DFT results

1. RhGeS (P21): r2SCAN elastic constant (C46) -19.2 GPa
2. Cr$_{2}$GeNiO$_{6}$ (R3): r2SCAN+U and HSE06 elastic constant (C11) 390 GPa, elastic constant (C12) 162 GPa, elastic constant (C13) 148 GPa, elastic constant (C33) 351 GPa, elastic constant (C44) 127 GPa, elastic constant (C14) -1.7 GPa
3. Mo$_{3}$Ni$_{2}$O$_{8}$ (P6$_{3}$mc): r2SCAN+U and HSE06 elastic constant (C11) 365 GPa, elastic constant (C12) 143 GPa, elastic constant (C13) 120 GPa, elastic constant (C33) 262 GPa, elastic constant (C44) 29.1 GPa
4. Bi$_{6}$CoO$_{16}$S$_{2}$ (C2): r2SCAN+U and HSE06 elastic constant (C44) 28.5 GPa, elastic constant (C55) 35.7 GPa, elastic constant (C66) 19.2 GPa, elastic constant (C15) 3.0 GPa, elastic constant (C25) -2.7 GPa, elastic constant (C35) -1.8 GPa
5. Al$_{2}$SSe$_{2}$ (Imm2): r2SCAN+rVV10 and r2SCAN elastic constant (C11) 101 GPa, elastic constant (C12) 4.9 GPa, elastic constant (C13) 21.6 GPa, elastic constant (C22) 89.9 GPa, elastic constant (C23) 23.2 GPa, elastic constant (C33) 47.3 GPa
6. WMo3Se8 (P-6m2): r2SCAN+rVV10 and r2SCAN elastic constant (C11) 190 GPa, elastic constant (C12) 45.1 GPa, elastic constant (C13) 11.3 GPa, elastic constant (C33) 48.0 GPa, elastic constant (C44) 15.8 GPa
7. SSn (Cmc2$_{1}$): r2SCAN+rVV10 and r2SCAN elastic constant (C11) 81.7 GPa, elastic constant (C12) 16.9 GPa, elastic constant (C13) 33.6 GPa, elastic constant (C22) 52.3 GPa, elastic constant (C23) 10.1 GPa, elastic constant (C33) 37.6 GPa
8. AgO$_{7}$P$_{2}$Sc (C2): r2SCAN elastic constant (C11) 232 GPa, elastic constant (C12) 85.5 GPa, elastic constant (C13) 97.7 GPa, elastic constant (C22) 175 GPa, elastic constant (C23) 119 GPa, elastic constant (C33) 202 GPa
9. AuLa$_{3}$S$_{7}$Sn (P6$_{3}$): r2SCAN elastic constant (C11) 108 GPa, elastic constant (C12) 37.0 GPa, elastic constant (C13) 47.0 GPa, elastic constant (C33) 83.7 GPa, elastic constant (C44) 32.4 GPa
10. Cu$_{2}$GeS$_{3}$TeZn (Cm): r2SCAN elastic constant (C11) 132 GPa, elastic constant (C12) 33.6 GPa, elastic constant (C13) 59.5 GPa, elastic constant (C22) 118 GPa, elastic constant (C23) 60.4 GPa, elastic constant (C33) 102 GPa
11. LaMg2TaN4 (Pmn21): r2SCAN elastic constant (C11) 201 GPa, elastic constant (C12) 111 GPa, elastic constant (C13) 109 GPa, elastic constant (C22) 133 GPa, elastic constant (C23) 73.8 GPa, elastic constant (C33) 170 GPa
12. KPrGeSe4 (P21): r2SCAN+rVV10 and r2SCAN elastic constant (C44) 9.8 GPa, elastic constant (C55) 13.7 GPa, elastic constant (C66) 13.5 GPa, elastic constant (C15) -8.3 GPa, elastic constant (C25) 0.7 GPa, elastic constant (C35) 2.0 GPa